[r²SCAN] KNa4Cu3Cl12 (Im-3): plasma frequency = 0.36 eV, rms Fermi velocity = 0.32 ×10⁵ m/s, resistivity times mean free path = 137 ×10⁻¹⁶ Ω m², spin polarisation of current = 100 %
[r2SCAN+rVV10] CeAgH2Br8 (P-1): energy above hull = 30 meV/atom, cohesive energy = 2.87 eV/atom, density = 4.31 g/cm³
[r²SCAN] Ca2MgCu3 (R-3m): mean Bader charge (Ca) = 1.27 e, mean Bader charge (Mg) = 1.18 e, mean Bader charge (Cu) = -1.24 e
[r²SCAN] NbMnAu2 (P4/mmm): nearest neighbours (Mn–Au) = 2.81 Å, nearest neighbours (Nb–Nb) = 2.89 Å
[r²SCAN] Sr2AgAu6Ge (C2/m): nearest neighbours (Au–Ge) = 2.58 Å, nearest neighbours (Ag–Au) = 2.73 Å, nearest neighbours (Sr–Au) = 3.25 Å
[r²SCAN] Sr2Ti2SbAsOF2 (I4mm): sizes of spin moments (with spin-orbit coupling, Ti) = 0.47 μB
[r²SCAN] Sc4AsPS2 (P2/m): permittivity at 633 nm (ε1) = 5.1, permittivity at 633 nm (ε2) = 4.7
[r²SCAN] La2MgAg (P4/mmm): site moments (La) = 0.12 μB